Computed values

[LC-ωPBE-D3(BJ)/SMD//B3LYP-D4] H3PO4-mediated Al–N bond scission in the AlN model cluster AlCl2(H2O)-NH2 in water, 3 additional explicit waters, etchant concentration 1 mol/L, via initial coordination of the entering group to the metal (remark: this method missed its lab check; includes the metal's uptake of water; the metal may hold too few waters): G_rel of the product complex (25 °C, reference: infinitely separated reactants) = -48.1 kJ mol⁻¹
[RPBE on PBEsol geometries] aluminium (Fm-3m), Cr_Al at the 60° 1/2⟨110⟩ dislocation, b = 1/2⟨110⟩, line direction ⟨110⟩, slip plane (111), defect spacing of 8.5 Å along the line (remark: the same calculation in r2SCAN missed its lab check): segregation energy to the dislocation, sign chosen so that positive means attraction = 0.10 eV
[optB88-vdW//rev-vdW-DF2] loss of one H atom from adsorbed CH3CH to the Hf/N-terminated HfN(100) surface, leaving CH3C* and H* (remark: the same calculation in rev-vdW-DF2 missed its lab check): E_TS − E_IS, with the adsorbed reactant as initial state = 1.44 eV
[B3LYP-D4/C-PCM] transition state in the aqueous cleavage of the Ti-O bond of Ti(OH)3-OSi(OH)3 (a cluster model of a silicate of Ti) by acid hydrolysis with H3O⁺, 3 further explicit waters, etchant at 1 mol/L, hydrolysis; at this point: Ti-O breaks: magnitude of the imaginary wavenumber = 69 cm-1
[r²SCAN on HSE06 geometries] monoclinic ZrO2 (P21/c), Mn on Zr's site, charge 0, spin 3/2, about C1 symmetry, nucleus: O with 1 Mn at 2.03 Å and 3 Zr at 2.17 to 2.31 Å, 2.03 Å from the atom with the most spin: nuclear quadrupole coupling constant of ¹⁷O = -2.80 MHz, atomic spin population (Voronoi partitioning) = -0.003 electrons
[BEEF-vdW on rev-vdW-DF2 geometries] (111) face of bare gold, ordered monolayer of the amine C12H27N (R-NH2 → RNH2*, R = dodecyl) (remark: not checked against measurements; without the herringbone reconstruction; a small difference, which magnifies errors): grafting energy per additional molecule between grafting densities of 3.92 and 4.58 nm⁻² (negative = favourable) = -1.6 eV
[r²SCAN ΔSCF] amorphous oxide of In and Zn in the atomic ratio 1:3, Zn atom (with a share of the trapped electrons; neighbours O at 2.06 and 2.08 Å; H at 1.60 Å; nearest metal Zn at 2.61 Å; 1.48 Å from the defect) at an O vacancy with one H 2.5 Å away (charge -1; as H on metal; the missing O was bonded to 1 In and 3 Zn; the metals nearest to the vacant site are Zn at 1.5 Å, Zn at 1.7 Å, In at 2.1 Å, Zn at 2.1 Å and Zn at 3.1 Å) (remark: not checked against measurements; a learned potential made the glass; it may ionize in a larger cell; metals trap two of the electrons, and in HSE06 such forms are almost never as stable as charge +1; without the cell's charged background, about 0.2 eV higher per unit of positive charge): Zn 2p BE shift vs. mean Zn BE of the defect-free film = 0.21 eV
[r²SCAN-D4//ωB97X-D3(BJ)] the gas-phase protolysis TaI5 + CH3CH(CH3)OH → Ta(CH3CH(CH3)O)I4 + HI (remark: the same calculation in ωB97M-V missed its lab check on activation energies): enthalpy of the singlet transition state relative to the separated reactants at 298 K = -19.3 kJ mol⁻¹